DFT results

SiO2(101) (α-cristobalite, 4.9 single silanols/nm²), band of the antisymmetric C-H stretch of CH3 bonded to C (4 modes per cell) at the reacting site after the step O-H* + Ru(EtCp)(dmpd) → O-Ru(dmpd)* + EtCpH (dmpd = 2,4-dimethylpentadienyl), 1.6 nm² cell | rev-vdW-DF2 (remark: such values missed their lab check in r2SCAN+rVV10; the product may have lower forms) | mean harmonic wavenumber weighted by IR intensity 2999 1/cm